First-principles data

[HSE] diamond-cubic germanium (space group No. 227), (Bi_Ge + H_i) complex (remark: shallow levels aren't counted): only thermodynamically stable charge state = 0 e